Calculated properties

r2SCAN run on a-InZnO (In:Zn = 1:1), O atom (bonded to 3 In; to 4 In without the defect; 2.16 Å from the defect) at an O vacancy holding one H (charge +1; as H on metal; the missing O was bonded to 3 In; nearest metals In at 1.9 Å, In at 2.3 Å, In at 2.6 Å, Zn at 3.3 Å and Zn at 3.3 Å) (remark: not checked against measurements; a learned potential made the glass; includes a lasting rearrangement of the glass; without the cell's charged background, about 0.2 eV higher per unit of positive charge; with the core hole its sign may differ) finished: initial-state O 1s binding-energy shift (relative to its element's mean in the defect-free film) = -0.10 eV, initial-state O 1s binding-energy shift (relative to the same atom without the defect) = -0.08 eV
r2SCAN run on amorphous multicomponent oxide with In, Ga and Zn cations in a mole ratio of 1:4:1, Ga atom (with a share of the trapped electrons; neighbours O at 1.86, 1.87 and 2.00 Å; nearest metal Ga at 2.47 Å; 1.52 Å from the defect) at an O vacancy (charge 0; the missing O was bonded to 3 Ga; nearest metals Ga at 1.5 Å, Ga at 1.7 Å, Ga at 2.5 Å, Ga at 3.3 Å and Ga at 3.5 Å) (remark: not checked against measurements; a learned potential made the glass; with the core hole its sign may differ) finished: initial-state Ga 1s binding-energy shift (relative to its element's mean in the defect-free film) = 0.03 eV, initial-state Ga 1s binding-energy shift (relative to the same atom without the defect) = 0.03 eV
r²SCAN ΔSCF on r²SCAN+rVV10 geometries run on monoclinic HfO₂(-111) hydroxylated to 2.3 bridged and 2.3 terminal OH groups/nm², O atom (in C11H19O2; bonded to C, and to Hf of the surface; accepting an H bond from O; one of 2 alike) of reacted 2,2,6,6-tetramethyl-3,5-heptanedione (enol) (split into C11H19O2 (on Hf) and H (on O)), surface concentration Γ = 0.57 nm⁻² (remark: its lab check passed, but had no case like this; other products may be lower) finished: core-level O 1s binding energy (from the vacuum level of the adsorbate-free surface, calibrated to one measured line) = 536.65 eV, core-level O 1s binding-energy shift (relative to the substrate's own line) = 1.44 eV, initial-state part of the O 1s shift (relative to the substrate's own line) = 0.79 eV, final-state (screening) part of the O 1s shift (relative to the substrate's own line) = 0.65 eV
ωB97M-V/SMD//B3LYP-D4 run on intermediate for In-N bond breaking in aqueous H₃PO₄ etching of InN (cluster model In(OH)₂(H₂O)-NHIn(OH)₂(H₂O)), 3 further explicit waters, etchant at 1 mol/L, a path on which the metal first binds the new group; at this point: with the bond whole and a new group other than water on the metal finished: In-N Wiberg bond order (bond to the leaving group) = 0.45, intrinsic atomic orbital charge on the central In = 1.55 e, intrinsic atomic orbital charge on the leaving N = -1.00 e
r²SCAN with half a core hole run on a-InZnO (In:Zn = 5:1), O atom (neighbours Zn at 2.00 Å (which has 5 O), Zn at 2.02 Å (4 O), Zn at 2.16 Å (5 O), In at 2.18 Å (5 O); 2.75 Å from the defect) at an O vacancy (charge 0; the missing O was bonded to 3 In; nearest metals In at 1.8 Å, In at 1.9 Å, In at 2.2 Å, Zn at 3.4 Å and Zn at 3.5 Å), broadened by 1 eV, energy scale aligned to the experimental peak of ZnO (remark: not checked against measurements; a learned potential made the glass; it may ionize in a larger cell; includes a lasting rearrangement of the glass) finished: peak cross-section of the O K-edge absorption (1st of 3 peaks) = 1.21 Mb, peak cross-section of the O K-edge absorption (2nd of 3 peaks) = 1.03 Mb, peak cross-section of the O K-edge absorption (3rd of 3 peaks) = 0.70 Mb
r2SCAN run on amorphous multicomponent oxide with In, Ga and Zn cations in a mole ratio of 1:1:2, Ga atom (neighbours O at 1.83, 1.84 and 1.84 Å; H at 1.63 Å; nearest metal Zn at 3.10 Å; 1.63 Å from the defect) at an O vacancy holding one H (charge +1; as H on metal; the missing O was bonded to 2 Ga and 1 Zn; nearest metals Ga at 1.8 Å, Zn at 2.2 Å, Ga at 2.9 Å, Zn at 3.1 Å and Zn at 3.2 Å) (remark: not checked against measurements; a learned potential made the glass; includes a lasting rearrangement of the glass; without the cell's charged background, about 0.2 eV higher per unit of positive charge; with the core hole its sign may differ) finished: initial-state Ga 1s binding-energy shift (relative to its element's mean in the defect-free film) = 0.36 eV, initial-state Ga 1s binding-energy shift (relative to the same atom without the defect) = 0.35 eV
rev-vdW-DF2 run on the reaction AlI2* → AlI* + I* on Al-terminated NiAl(100) (remark: this method missed its lab check; an adsorbate has partly split) finished: activation barrier from the adsorbed reactant = 0.14 eV
r²SCAN on r²SCAN+rVV10 geometries run on low-cristobalite SiO₂ (101) facet terminated by single silanols at 4.9/nm², adsorbed product of the step O-VOCl2* + H → O-VOCl* + HCl (earlier: VOCl3 binds at O-H and loses Cl as HCl), surface concentration Γ = 0.61 nm⁻² (remark: the product may have lower forms) finished: shift of the vacuum level by the adsorbate (relative to the adsorbate-free surface) = 0.40 eV
r2SCAN run on a-GaZnO (Ga:Zn = 5:1), Ga atom (with a share of the trapped electrons; neighbours O at 1.92, 1.95 and 1.96 Å; nearest metal Zn at 2.43 Å; 3.13 Å from the defect) at interstitial H (charge -1; as a hydroxyl; nearest metals Ga at 2.3 Å, Ga at 2.4 Å, Ga at 2.6 Å, Zn at 2.7 Å and Ga at 3.1 Å) (remark: a learned potential made the glass; metals trap two of the electrons) finished: gain of s electrons in the atom's sphere (relative to the same atom without the defect) = 0.19
harmonic transition-state theory on rev-vdW-DF2 run on reaction Mo(CH2CHCH2)Cp(CO)2* → MoCp(CO)2* + CH2CHCH2* on Mo(321) precovered with 1.8 CH2CHCH2 per nm², periodic surface cell of 1.67 square nanometres (remark: this method missed its lab check on clean surfaces' barriers; the barrier may be far too high, as the path may not begin at the reactant's lowest pose; the layer rearranges into a higher form than its reference, and a lower one may exist; the search may have missed a lower arrangement of the layer; the saddle is mainly another motion than the bond's breaking; may be too fast, as any rise to the separated fragments isn't counted) finished: log10 of the reaction probability per collision from the gas (300 °C, if the layer doesn't block it) = 0.0
HSE06 on r²SCAN geometries run on amorphous multicomponent oxide with In, Ga and Zn cations in a mole ratio of 1:2:1, Ga atom (bonded to 4 O; to 5 O without the defect; 2.59 Å from the defect) at interstitial H (charge -1; as a hydroxyl; nearest metals Zn at 2.5 Å, Zn at 2.5 Å, Ga at 2.6 Å, Ga at 2.6 Å and Ga at 2.9 Å) (remark: such values missed their lab check; a learned potential made the glass; metals trap two of the electrons, and in HSE06 such forms are almost never as stable as charge +1; includes a lasting rearrangement of the glass) finished: quadrupole coupling C_Q of ⁷¹Ga = 15.3 MHz
optB88-vdW//rev-vdW-DF2 run on *CH₃CCH → *CH₂CCH + *H over Rh(100) (remark: not checked against measurements) finished: reaction energy (each species adsorbed separately) = 0.07 eV